Simulation summary

At the optB88-vdW//rev-vdW-DF2 level, H2O(ads) → OH(ads) + H(ads) on Ru(0001) at a C2H5 precoverage of 5.9 nm⁻² (cell cross-section 1.02 nm^2) (remark: the same calculation in rev-vdW-DF2 missed its lab check on clean surfaces' barriers) shows an energy barrier for the surface reaction from the adsorbed initial state of 0.70 eV, a reverse barrier referenced to the products adsorbed separately of 1.08 eV and a TS energy vs. gas-phase reactant of 0.46 eV. At the RPBE//rev-vdW-DF2 level, the dissociation of adsorbed Rh(CH3C(O)CHC(CH2)O)(acac) into Rh(acac)* and CH3C(O)CHC(CH2)O* on Rh(100) (acac: acetylacetonate) (remark: DFT didn't follow the whole path) shows an energy barrier for the surface reaction from the adsorbed initial state of 1.33 eV.